First-principles data

TlCu4TeSe2 [P4/mmm]
functional: linear response in r2SCAN
electron-phonon coupling λ in r2SCAN: 0.16

Zn2Mo [P63/mmc, #194]
functional: linear response in r2SCAN
electron-phonon coupling λ in r2SCAN: 0.54